Computed values

At the Boltzmann equation in r²SCAN+U level, MgVO2 (#123) (temperature: 300) shows a mean width of the phonons, as a share of their frequency, at 300 K by the Boltzmann equation in r2SCAN+U of 0.81 % and a share of the lattice thermal conductivity that is tunnelling between modes at 300 K by the Boltzmann equation in r2SCAN+U of 0.46 %. At the r²SCANh level, Pb3Cd2O8 (#186) shows a calculated least direct gap of 1.13 eV, a density of 8.47 g/cm³ and an energy above competing phases of 40 meV/atom. At the r²SCAN level, Sn5SeS4 (#40) shows a bulk modulus of 19 GPa. According to r²SCAN+rVV10, YPd2Au (#123) has a shear modulus of 54 GPa and a Young's modulus of 144 GPa. At the r²SCAN level, BeAl2SiO6 (#141) shows a bulk modulus of 221 GPa. According to r²SCAN, LaAgOTe (#129) has a density of 7.23 g/cm³, an energy above competing phases of -9 meV/atom and a cohesive energy of 5.09 eV/atom. At the r²SCAN+rVV10 level, MgIn4N5 (#82) (wavelength: 633, thickness: 10) shows a least plasma energy over polarisations of 2.62 eV, a ratio of the second-greatest to the greatest of the three principal plasma energies of 0.99, a width of the clear window above the lowest plasmon of 0.00 eV, a reflectance at 633 nm of 6 %, a plasmonic quality −ε1/ε2 at 633 nm of 0.00 and a lightness L* of 36. According to r²SCAN, RbBiMo2O8 (#164) has a calculated band gap of 3.8 eV. Experiment gives Bi2Te2Se (R-3m) a density of 7.5 g/cm³ (kawazulite). At the rev-vdW-DF2 level, kawazulite (Bi2Te2Se) shows a density of 7.59 g/cm³ and an energy above competing phases of -10 meV/atom. According to r²SCAN+rVV10, Bi2MnTe4 (R-3m) has a formation energy of -0.3 eV/atom. According to r²SCAN+rVV10, Hf4Be2GeSiTe2 (#44) has a shear modulus of 48 GPa and a Young's modulus of 115 GPa. According to r²SCAN, ZnCN2 (#166) has a bulk modulus of 124 GPa. At the r²SCAN+rVV10 level, Rb3LiF4 (R-3c) shows a density of 3.73 g/cm³, an energy above competing phases of 33 meV/atom and a cohesive energy of 3.91 eV/atom. According to HSE06, NaY2RuIrH12 (R3m) has a calculated band gap of 3.6 eV. According to r²SCAN, ReAlGe (#129) has a highest zone-centre line's slope with pressure of 2.79 cm⁻¹ per GPa, a highest zone-centre line's Grüneisen parameter of 1.36, a highest Raman-active line's slope with pressure of 2.79 cm⁻¹ per GPa, a least Grüneisen parameter of a zone-centre line above 50 cm⁻¹ of 1.31, a bulk modulus under hydrostatic pressure of 205 GPa and a highest vibration at Γ, without the longitudinal shift of 422 cm⁻¹. Measurements on AlSb (zincblende, F-43m) find a bulk modulus of 57 GPa (EDXD). According to r²SCAN, wurtzite AlSb has a bulk modulus of 56 GPa. According to r²SCAN, MgZrNi4 (#216) has a shear modulus of 78 GPa and a Young's modulus of 202 GPa. According to r²SCAN, CsCuPTeSe2 (#14) has a density of 4.44 g/cm³, an energy above competing phases of 14 meV/atom and a cohesive energy of 3.12 eV/atom. At the r²SCAN+U level, CrTaO4 (#10) shows a density of 7.16 g/cm³ and an energy above competing phases of 77 meV/atom. At the HSE06 level, Th3PoO8 (#166) shows a volume of 14 Å³/atom. At the r²SCAN level, InAl2S4 (#227) shows a formation energy of -0.9 eV/atom. According to r²SCAN+U, the (10-10) surface of WO3 (P6) has a surface energy of 0.5 J/m2. At the r²SCAN+rVV10 level, NaLi2Ba3Ag2Po2Te6 (#35) shows a formation energy of -1.1 eV/atom. According to r²SCAN, Ta4Nb2C5 (#12) has a shear modulus of 179 GPa and a Young's modulus of 440 GPa.